First-principles data

According to PBEsol, PtNiLiSb in P4/nmm has a ρ × λ of 10.5 10⁻¹⁶ Ω m², a resistivity × electron MFP, best axis of 7.9 10⁻¹⁶ Ω m², a resistivity times electron mean free path along the axis where the product is largest of 12.6 10⁻¹⁶ Ω m², a spin polarization of the current (negative for minority spin) of 0.00 % and a plasma frequency anisotropy ωp,max/ωp,min of 1.31.
According to r²SCAN, Al2CS in I-42d has a calculated band-gap energy of 2.07 eV.
According to r²SCAN, Ti3Si in P63/mmc has a net magnetic moment μ of 0.00 μB/atom.
At the r²SCAN level, ScCuAl4 in I4/mmm shows a 300 K resistivity of 8-nm-wide square nanowires calculated with the r²SCAN functional of 28.7 uOhm cm.
According to r²SCAN, Zn5Ba2O7 in Pmn21 has a mean atomic volume of 13.7 Å^3/atom.
At the r²SCAN level, zirconium thallium carbide in R-3m shows a K0 of 125 GPa.
According to r²SCAN, Bi2Ba in I4/mmm has a principal plasma energy ratio ħω_p,mid/ħω_p,max of 1, a fraction of incident solar radiation absorbed by a flat surface of 33 %, a visible light transmittance of a film 10 nm thick of 68 %, a plasmonic figure of merit −ε′/ε″ at 633 nm of 2.17, a reflectance at 633 nm of 69 % and a 633 nm reflectivity contrast between light polarizations of 62 points.
At the r²SCAN level, Na2Sb5O12 in R3 shows a K0 of 88 GPa.
At the r²SCAN level, Th4C3N in R-3m shows a net magnetic moment μ of 0.00 μB/atom.
At the anisotropic Eliashberg theory in r2SCAN level, ScTi4N5 in I4/mmm (spin-orbit: if heavy) shows a Tc (anisotropic Eliashberg, r2SCAN, any SOC correction included) of 12.4 K.
According to HSE06, Cs2CdGeTe4 in Pca21 has a calculated band-gap energy of 1.78 eV.
According to r²SCAN, ScZrNi in Fmmm has a modulus of elasticity in shear of 21 GPa and a Young's modulus E of 58 GPa.
At the PBEsol level, Ga8Au2Ca in I4/mmm shows a density ρ of 7.85 g/cm^3, an E_hull (compound itself excluded from the hull) of 6 meV/atom and a density of states at the Fermi level of 0.28 per eV per atom.
At the r²SCAN level, antifluorite dirhodium phosphide (wavelength: 248, thickness: 10) shows a lowest plasma energy ħω_p over all polarisations of 6.85 eV, a principal plasma energy ratio ħω_p,mid/ħω_p,max of 1, a reflectance at 248 nm of 45 %, a plasmonic figure of merit −ε′/ε″ at 248 nm of 0.00, a CIELAB lightness of 76 and a redness (a*) of 3.
According to HSE06, cerium oxyselenide in I4/mmm has a calculated band-gap energy of 2.51 eV.
At the Boltzmann equation in r2SCAN+U level, NiPbNa2O4 in P2/m (temperature: 300) shows a r2SCAN+U average phonon linewidth-to-frequency ratio at room temperature of 2.6 % and an off-diagonal share of the phonon thermal conductivity at room temperature in an r2SCAN+U BTE calculation of 4.68 %.
At the r2SCAN+U level, Rh2CoNaO5 in Cmcm shows a mean atomic volume of 10.6 Å^3/atom.
At the r²SCAN level, Ti2CaO5 in Pmmn shows a modulus of elasticity in shear of 47 GPa and a Young's modulus E of 117 GPa.
At the Boltzmann equation in r2SCAN+U level, CuBe2CrO4 in P-3m1 (temperature: 300) (remark: without scattering by spins) shows an average lattice thermal conductivity at room temperature (r2SCAN+U) of 78.7 W/mK, a lowest directional κL at room temperature (r2SCAN+U, phonon BTE) of 54.93 W/mK and a κL,max/κL,min at room temperature from the r²SCAN+U phonon BTE of 1.65.
According to r2SCAN+rVV10, HfScCAs in P63mc has a mean atomic volume of 16.0 Å^3/atom.
At the r2SCAN+rVV10 level, DyScSb2 in R-3m (remark: 4f moments left out) shows a net magnetic moment μ of 0.00 μB/atom.
At the DD-r2SCANH with spin-orbit coupling level, V2PbBaO7 in P21/c shows a lowest direct band-to-band transition energy minus band gap in DD-r2SCANH of 0.04 eV.
According to HSE06, Mo2KO4 in P-1 has a net magnetic moment μ of 0.00 μB/atom.
According to HSE06, AuZnCuSiTe4 in I-4 has a calculated band-gap energy of 0.72 eV.
According to PBEsol, Pd3S in Cmcm has a density ρ of 9.62 g/cm^3, an E_hull (compound itself excluded from the hull) of 6 meV/atom and a density of states at the Fermi level of 0.28 per eV per atom. Experiment gives Pd3S (Ama2) a density of 9.58 g/cm³ (single crystal).
At the r²SCAN level, TiMg2O3(1-11) surface in P-1 shows an E_surf of 1.55 J m⁻².
At the r2SCAN with spin-orbit coupling, by independent particles and with the shift to HSE06's gap, at long wavelengths level, Cu3Na3SeS2 in Cmcm (gap: HSE06, wavelength: 589, thickness: 500) shows an independent-particle refractive index with SOC in the long-wavelength limit of 2.45 and a static birefringence Δn (IPA, with SOC) of 0.478.
According to r2SCAN with independent particles and G0W0's gap, BSb in F-43m has a polarization anisotropy of the absorption onset of 0.00 eV, an ion-clamped dielectric constant within the independent-particle approximation (IPA) of 9.87, a maximum theoretical power conversion efficiency (PCE) of a solar absorber layer 500 nm thick of 0.4 % and an abs. coeff. (589 nm) of 0.00 per μm.
At the r²SCAN level, Mg3Pb2Sr2Tl2Ge4S16 in I-42d (temperature: 300) shows a largest eigenvalue of κ_lat (r2SCAN, phonon BTE, T = 300 K) of 0.45 W/mK, an isotopically pure average lattice thermal conductivity at room temperature (r2SCAN, BTE) of 0.42 W/mK, a four-phonon contribution to the total scattering rate of heat-carrying phonons at room temperature (BTE, r2SCAN) of 26.2 %, a phonon mean free path at 50% cumulative lattice thermal conductivity at room temperature (BTE, r2SCAN) of 18.0 nm, a κL along a at room temperature (BTE, r2SCAN) of 0.45 W/mK and a lattice thermal conductivity along the b axis at room temperature (BTE, r2SCAN) of 0.45 W/mK.
According to r2SCAN+rVV10, NbTi5Te2(111) surface in P-4m2 has an E_surf of 1.66 J m⁻².
According to r2SCAN+U, Cu2Sr5O8(101) surface in I4/mmm has an E_vac − E_VBM of 4.79 eV.
According to r²SCAN, Sn4O7 in P21/c has a calculated band-gap energy of 0.97 eV.